Computed values

beta-tricalcium dinitride, point defect Co_{Ca} by r2SCAN with HSE06 band edges => (0/-1) charge transition level above the VBM 1.52 eV, (0/-1) charge transition level below the CBM 0.19 eV
YBiP2O8 (space group No. 119), point defect V_{O}, 8i site at (0.32, 0, 0.1) by DD-RSH-CAM (remark: further charges may be stable) => (+2/0) charge transition level above the VBM 4.09 eV, (+2/0) charge transition level below the CBM 3.57 eV, (0/-1) charge transition level above the VBM 5.80 eV, (0/-1) charge transition level below the CBM 1.86 eV, (-1/-2) charge transition level above the VBM 6.21 eV, (-1/-2) charge transition level below the CBM 1.45 eV
Cu2CdSiS4 (space group Pmn21), In on Cd's site by HSE => (+1/0) charge transition level above the VBM 1.62 eV, (+1/0) charge transition level below the CBM 0.72 eV, (0/-1) charge transition level above the VBM 1.72 eV, (0/-1) charge transition level below the CBM 0.61 eV
dimagnesium silicide (space group No. 225), point defect Si_{i} by r2SCAN with HSE06 band edges (remark: further charges may be stable) => (+2/+1) charge transition level above the VBM 0.41 eV, (+2/+1) charge transition level below the CBM 0.16 eV, (+1/0) charge transition level above the VBM 0.56 eV, (+1/0) charge transition level below the CBM 0.00 eV
beta-K2CO3 (space group C2/c), O vacancy, site 8f at 0.17 0.4 0.69 by HSE (remark: further charges may be stable) => (+2/+1) charge transition level above the VBM 1.11 eV, (+2/+1) charge transition level below the CBM 4.68 eV, (+1/0) charge transition level above the VBM 2.32 eV, (+1/0) charge transition level below the CBM 3.47 eV
ordered Mg0.5Cd0.5Te (space group No. 115), point defect H_{i} by DD-RSH-CAM => (+1/-1) charge transition level above the VBM 1.56 eV, (+1/-1) charge transition level below the CBM 1.35 eV
kyawthuite (bismuth antimonate), point defect Cr_{Sb} by HSE => (0/-1) charge transition level above the VBM 1.11 eV, (0/-1) charge transition level below the CBM 3.18 eV, (-1/-2) charge transition level above the VBM 1.93 eV, (-1/-2) charge transition level below the CBM 2.37 eV
Sr3GeO5 (space group No. 130), point defect Al_{Ge} by HSE (remark: further charges may be stable) => (0/-1) charge transition level above the VBM 0.61 eV, (0/-1) charge transition level below the CBM 4.02 eV
alpha-AgGaO2 (space group R-3m), Nd on Ag's site by r2SCAN with HSE06 band edges (remark: further charges may be stable; 4f levels left out) => (+2/+1) charge transition level above the VBM 1.84 eV, (+2/+1) charge transition level below the CBM 0.18 eV, (+1/0) charge transition level above the VBM 1.98 eV, (+1/0) charge transition level below the CBM 0.04 eV
MgB2C2 (space group No. 64), point defect C_{i} by r2SCAN with HSE06 band edges (remark: further charges may be stable) => (0/-1) charge transition level above the VBM 0.74 eV, (0/-1) charge transition level below the CBM 1.15 eV, (-1/-2) charge transition level above the VBM 1.21 eV, (-1/-2) charge transition level below the CBM 0.68 eV
Ga2SbSe4 (space group P4/nnc), I on Se's site by r2SCAN+rVV10 with HSE06 band edges => (+1/-3) charge transition level above the VBM 1.72 eV, (+1/-3) charge transition level below the CBM 0.76 eV
SnGeS3 (space group No. 14), point defect H_{i} by r2SCAN+rVV10 with HSE06 band edges => (+1/-1) charge transition level above the VBM 1.11 eV, (+1/-1) charge transition level below the CBM 1.05 eV
bixbyite In2O3 (space group Ia-3), Mg on In's site next to a vacancy of In by HSE (remark: Mg_In–v_In(-4) may not be converged) => (-3/-4) charge transition level above the VBM 2.58 eV, (-3/-4) charge transition level below the CBM 0.03 eV
benitoite-type SnBaSi3O9, point defect V_{Si} by r2SCAN with HSE06 band edges => (-1/-2) charge transition level above the VBM 3.09 eV, (-1/-2) charge transition level below the CBM 2.71 eV, (-2/-3) charge transition level above the VBM 4.47 eV, (-2/-3) charge transition level below the CBM 1.33 eV, (-3/-4) charge transition level above the VBM 4.88 eV, (-3/-4) charge transition level below the CBM 0.92 eV
AgK2Sb (space group No. 63), point defect Sr_{Ag} by HSE (remark: further charges may be stable) => (+1/0) charge transition level above the VBM 1.37 eV, (+1/0) charge transition level below the CBM 0.33 eV
TiLiF5 (space group No. 15), point defect Li_{i} by r2SCAN with HSE06 band edges (remark: further charges may be stable; Its formation energy is below zero at every Fermi level, so either the crystal takes up this defect in bulk, or a competing phase that would limit it isn't listed) => (+1/0) charge transition level above the VBM 4.42 eV, (+1/0) charge transition level below the CBM 1.96 eV
ordered Mg0.25Cd0.75Se (space group No. 215), point defect V_{Cd} by HSE (remark: further charges may be stable) => (+2/0) charge transition level above the VBM 0.64 eV, (+2/0) charge transition level below the CBM 1.40 eV, (0/-2) charge transition level above the VBM 0.96 eV, (0/-2) charge transition level below the CBM 1.07 eV
Zr2HfCa3N6 (space group No. 12), point defect Nb_{Hf} by HSE => (+1/0) charge transition level above the VBM 1.41 eV, (+1/0) charge transition level below the CBM 0.00 eV
bismuth oxide iodate (space group No. 29), point defect H_{i} by r2SCAN+rVV10 with HSE06 band edges => (+1/-1) charge transition level above the VBM 2.39 eV, (+1/-1) charge transition level below the CBM 1.15 eV
antimony trisulfate (space group No. 14), point defect Cu_{i} by HSE => (+2/+1) charge transition level above the VBM 1.87 eV, (+2/+1) charge transition level below the CBM 3.71 eV, (+1/-1) charge transition level above the VBM 4.05 eV, (+1/-1) charge transition level below the CBM 1.53 eV
BeZn3O4 (space group No. 31), point defect H_{i} by r2SCAN with HSE06 band edges => (+1/-1) charge transition level above the VBM 3.25 eV, (+1/-1) charge transition level below the CBM 0.24 eV
chalcopyrite zinc tin antimonide, point defect Al_{Zn} by r2SCAN+rVV10 with HSE06 band edges => (+1/0) charge transition level above the VBM 0.57 eV, (+1/0) charge transition level below the CBM 0.00 eV
Be2TeSe (space group I-42d), Se vacancy by HSE => (+2/+1) charge transition level above the VBM 1.45 eV, (+2/+1) charge transition level below the CBM 1.51 eV, (+1/0) charge transition level above the VBM 1.47 eV, (+1/0) charge transition level below the CBM 1.48 eV, (0/-2) charge transition level above the VBM 2.55 eV, (0/-2) charge transition level below the CBM 0.40 eV
AuBaSF (space group No. 67), point defect K_{Ba} by HSE => (0/-1) charge transition level above the VBM 0.05 eV, (0/-1) charge transition level below the CBM 2.31 eV